Formula	Symmetry	Case	Functional	Calculated band-gap energy [eV]
monoclinic Mg₄HgS₂Te₃	Cm	fixed Cd₄HgS₂Te₃ cell	SCAN0	2.74